Calculated properties

Bi2 K1 [I41/amd, no. 141], +3.6% biaxial strain in the (001) plane by WC (remark: doubtful) → DOS near EF (about ±0.4 eV) 0.516 states/eV per atom
Mo1 S4 Te4 W3 [Pm, no. 6] by PBE+D3(BJ) → DOS near EF (about ±0.4 eV) 0.325 states/eV per atom
Ge1 Sn1 [P-3m1, no. 164], neutral B interstitial defect (B(i)), cell size N_atoms = 36 by rev-vdW-DF2 → DOS near EF (about ±0.4 eV) 0.449 states/eV per atom
Nb1 Se2 Te2 W1 [P-6m2, no. 187], P-for-Se substitution (P(Se)), substitution level 1/8 by PBE+D3(BJ) (remark: doubtful) → DOS near EF (about ±0.4 eV) 0.578 states/eV per atom
cubic Laves phase SrPd2 [Fd-3m, no. 227], neutral missing Sr atom (v(Sr)), cell size N_atoms = 24 by DFT-PBE → DOS near EF (about ±0.4 eV) 0.428 states/eV per atom
AuCu3-type LaSn3 by DFT-PBE → DOS near EF (about ±0.4 eV) 0.585 states/eV per atom, intraband plasma frequency ωp (isotropic average) 6.803 eV, orientationally averaged ρλ figure of merit 9.866 10⁻¹⁶ Ω m²
PtPdNi2Si4 [Pm] by DFT-PBE → DOS near EF (about ±0.4 eV) 0.311 states/eV per atom
Ba2SbVO6 [Pm] by LDA+U → DOS near EF (about ±0.4 eV) 0.113 states/eV per atom, spin polarization near EF 59.97 %, largest on-site spin moment 0.732 μ_B